Task: estimate the HSEsol result for a neutral oxygen vacancy defect (site 2 of 3) in Ruddlesden–Popper Ba$_{3}$Zr$_{2}$O$_{7}$ (24 atoms per supercell) (remark: doubtful).
Answer: net spin magnetization integrated over the cell 0.500 Bohr magnetons and maximum site-projected spin moment 0.036 Bohr magnetons

Q: What does GGA-PBEsol give for a niobium dopant on a titanium site in hexagonal TiSiC$_{2}$ (P6$_{3}$mc, No. 186) (1 out of 8) (remark: doubtful)?
A: The net spin magnetization integrated over the cell is 0.133 Bohr magnetons and the maximum site-projected spin moment is 0.021 Bohr magnetons.

Q: What does r²SCAN give for a neutral boron interstitial in hexagonal boron nitride (BN) (P-6m2, No. 187) (48 atoms per supercell)?
A: The net spin magnetization integrated over the cell is 1 Bohr magnetons and the maximum site-projected spin moment is 0.168 Bohr magnetons.

Task: estimate the GGA-PBE result for a neutral fluorine interstitial defect in monoclinic GeSi$_{5}$N$_{8}$ (Pm, No. 6) (28 atoms per supercell) (remark: doubtful: the run may have ended in a false, metastable or unconverged electronic or spin state).
Answer: net spin magnetization integrated over the cell 0.000 Bohr magnetons and maximum site-projected spin moment 0.000 Bohr magnetons

Q: What does GGA-PBE give for a tellurium dopant on an iodine site in rhombohedral KNaI$_{2}$ (R-3m, No. 166) (1 out of 14)?
A: The net spin magnetization integrated over the cell is 1 Bohr magnetons and the maximum site-projected spin moment is 0.324 Bohr magnetons.

Task: estimate the GGA-PBE result for a carbon dopant on a nitrogen site (next to 3 Si) in rhombohedral Hf$_{3}$Si$_{3}$N$_{8}$ (R3, No. 146) (1 out of 16).
Answer: net spin magnetization integrated over the cell 0.999 Bohr magnetons and maximum site-projected spin moment 0.364 Bohr magnetons

Task: estimate the PBE+D3(BJ) result for a neutral Mo vacancy (site 1 of 3) in WMo3S6Se2 (P3m1) (36-atom cell) (remark: doubtful: the moment doesn't fit the electron count, so bands are partly filled on this k-mesh).
Answer: net spin magnetization integrated over the cell 0.990 Bohr magnetons and maximum site-projected spin moment 0.115 Bohr magnetons

Task: estimate the GGA-PBEsol result for a tin dopant on a gallium site in a sheet of GaAlO$_{3}$ (1 out of 7) (remark: doubtful: the moment doesn't fit the electron count, so bands are partly filled on this k-mesh).
Answer: net spin magnetization integrated over the cell 0.778 Bohr magnetons and maximum site-projected spin moment 0.137 Bohr magnetons

Task: estimate the GGA-PBEsol result for a neutral nitrogen vacancy defect (next to 3 Al and 1 Ga) in monoclinic ScGaAl$_{2}$N$_{4}$ (Pm, No. 6) (32 atoms per supercell) (remark: doubtful).
Answer: net spin magnetization integrated over the cell 0.406 Bohr magnetons and maximum site-projected spin moment 0.036 Bohr magnetons

Task: estimate the rev-vdW-DF2 result for Cl substituting for O (next to 1 Ti) in tetragonal PbTiO3 (P4mm) (1 in 18) (remark: doubtful: the moment doesn't fit the electron count, so bands are partly filled on this k-mesh).
Answer: net spin magnetization integrated over the cell 0.695 Bohr magnetons and maximum site-projected spin moment 0.275 Bohr magnetons

Task: estimate the GGA-PBEsol result for a fluorine dopant on an oxygen site in anti-CdCl2-type dicesium oxide (R-3m, No. 166) (doped with 25% fluorine and biaxially strained by +2% in the (0001) plane) (remark: doubtful).
Answer: net spin magnetization integrated over the cell 0.125 Bohr magnetons and maximum site-projected spin moment 0.001 Bohr magnetons

Q: What does r²SCAN give for a zinc dopant on an aluminum site in orthorhombic aluminum orthoniobate (AlNbO$_{4}$) (Pbcn, No. 60) (1 out of 8)?
A: The net spin magnetization integrated over the cell is 1 Bohr magnetons and the maximum site-projected spin moment is 0.095 Bohr magnetons.